Calculated properties

According to HSE06-D3(BJ)//r2SCAN+rVV10 with a ωB97M-V cluster correction, the etch step (*Si)(*SiH)SiF2 + HF(g) + H2O(g) → (*SiH)SiF3 + *SiH + H2O(g) (HF breaking the Si-Si back bond, with H2O as the proton's relay; once the site has reacted with 1 HF) on H-Si(110) surface with each top Si atom singly terminated (simulation cell of 1.25 nm²) (remark: r2SCAN+rVV10 missed its lab check on barriers) has an E(TS) − E(adsorbed reactants) of 0.77 eV, an E(TS) − E(separated reactants) of 0.01 eV, an E<sub>a</sub>,rev (from adsorbed products) of 2.05 eV and an overall E<sub>a</sub> (max. rise from any state to a later one, incl. desorption) of 0.77 eV.

At the RPBE//r2SCAN+rVV10 level, the reaction O-H* + (O)2GaEt* → (O)3Ga* + C2H6 (later ligand exchange; following O-H* + GaEt3 → O-GaEt2* + C2H6 and then O-H* + O-GaEt2* → (O)2GaEt* + C2H6; the grafted Ga is bonded to two O of the surface) on amorphous SiO2 with 4.1 OH per nm² (1.45 nm² cell) (remark: r2SCAN+rVV10 missed its lab check on barriers; may be largely strain; one patch of a glass that a learned potential made) shows a forward activation energy of 1.91 eV and an E<sub>a</sub>,rev (from adsorbed products) of 1.18 eV.

At the HSE06-D3(BJ)//r2SCAN+rVV10 level, the reaction Cl* + H* → HCl(g) (recombinative desorption) at two neighbouring rebonded atoms at a step's foot (Ge-Cl and Ge-H) on otherwise clean Si(001)-2×1 with rebonded SB steps (4.73 nm² cell) (remark: r2SCAN+rVV10 missed its lab check on barriers; a structure isn't fully relaxed; no saddle was found; the steps were kept buckled, though a level form with spins is lower in some methods) shows a forward activation energy of 2.08 eV.